DFT results

- calcite LuBO3 [R-3c]: PET-OMAD-S (machine-learned potential) elastic constant C44 26.97 GPa, Poisson's ratio (Hill average) 0.370, longitudinal speed of sound in a polycrystal 4.769 km/s, transverse speed of sound in a polycrystal 2.167 km/s, elastic Debye temperature 321.4 K
- Hf2TiSnC4 [P3m1]: PET-MAD-S 1.6 (machine-learned potential) elastic constant C44 63.47 GPa, Poisson's ratio (Hill average) 0.336, longitudinal speed of sound in a polycrystal 5.175 km/s, transverse speed of sound in a polycrystal 2.573 km/s, elastic Debye temperature 347.8 K